Computed values

| formula | system | functional | remark | result |
|---|---|---|---|---|
| initially bare amorphous InGaZnO4, after adsorbing 1.7 HBr per nm² | 1.16 nm² cell | r²SCAN+rVV10 | a rebuilt layer, which a real surface needn't reach; one patch of a glass that a learned potential made | mean net atomic charge (Bader) before modification, surface Ga that gains 1 added Br neighbours 1.89 e; average Bader charge on surface Ga atoms with 1 added Br, after surface modification 1.78 e; starting mean length of the surviving Ga–O back bonds at surface Ga to which 1 added Br will be bonded 1.881 Å; dbb(Ga–O), mean over intact back bonds, after modification, surface Ga bonded to 1 added Br 1.851 Å |
| initially clean amorphous HfO₂ after adsorption of 5.0 HCl/nm² | lateral cell area of 1.20 nm² | r²SCAN+rVV10 | a rebuilt layer, which a real surface needn't reach; one patch of a glass that a learned potential made | mean net atomic charge (Bader) before modification, surface Hf that gains 1 added Cl neighbours 2.66 e; average Bader charge on surface Hf atoms with 1 added Cl, after surface modification 2.69 e; starting mean length of the surviving Hf–O back bonds at surface Hf to which 1 added Cl will be bonded 2.081 Å; dbb(Hf–O), mean over intact back bonds, after modification, surface Hf bonded to 1 added Cl 2.153 Å |